DFT results

Compound, Space group, System, Functional, Result
Al₃PSb₂, I4̄m2, (110) plane strained biaxially by +1%, r2SCAN meta-GGA, minimum optical phonon frequency ω_min at the Γ point (imaginary modes negative) 67.92 cm^-1; mean κ_lat (T = 300 K) 31.75 W/mK; lattice thermal conductivity perpendicular to the c axis at 300 K 35.45 W/mK; average κ_L at 300 K (isotopically pure) 32.58 W/mK
ordered Mg₀.₂₅Cd₀.₇₅Se₀.₂₅Te₀.₇₅, Cm, -, r2SCAN meta-GGA, calculated E_g 1.3 eV